Simulation summary

Within PET-MAD-S 1.6 (machine-learned potential), Mo₂Nb (space group P3̄m1) (remark: without LO-TO splitting) is found to have a highest zone-center phonon of 194 cm⁻¹.
ordered Al₀.₅Ga₀.₅P (space group P4̄m2) was studied in PET-OMAD-S (machine-learned potential), where its formation energy equals -0.48 eV per atom.
As measured, unstrained BAs (zincblende, F-43m) has a band gap of 1.82 eV. c-BAs (under biaxial strain of +1.2% in the (111) plane) was studied in DFT (PBE), where its calculated band gap equals 1.21 eV.
Within PET-MAD-S 1.6 (machine-learned potential), B2 RuZr (space group Pm3̄m) (biaxially strained by +3% in the (001) plane, cell otherwise fixed) (remark: without LO-TO splitting) is found to have a highest zone-center phonon of 149 cm⁻¹.